crystal; space group; functional; bare intraband plasma frequency ħω_p [eV]; minimum Drude plasma frequency over polarization directions [eV]; lowest plasmon energy [eV]; total solar absorptance of an opaque surface [%]; light transmittance τv of a 10 nm layer [%]; hyperbolic window width [eV]
YAgGa3; I-4m2; r2SCAN; 4.35; 3.39; 13.96; 41; 20; 0.00